DFT results

At the ωB97M-V/C-PCM//B3LYP-D4 level, Si-N bond breaking by H2O (HF-assisted, aqueous, Si3N4 cluster model Si(NHSiH$_{3}$)$_{3}$-NH$_{2}$) (3 additional explicit H₂O, etchant at 1 mol L⁻¹, associative reaction path) (remark: this method missed its lab check; the change with temperature is unreliable; ωB97M-V's Si-N barriers are far below those from measured etch rates) shows a lg(k/s⁻¹) per bond from Eyring theory at 80 °C and c(etchant) = 1 mol/L of 1.1.
At the r²SCAN-D4/SMD//B3LYP-D4 level, the aqueous oxidation of the Si-Si bond of SiH2(OH)-SiH(SiH3)2 (a cluster model of silicon) by peracetic acid (3 further explicit waters, etchant at 1 mol/L, multistep oxidation) (remark: this method missed its lab check; the change with temperature is unreliable) shows a lg(k/s⁻¹) per bond from Eyring theory at 80 °C and c(etchant) = 1 mol/L of 2.7.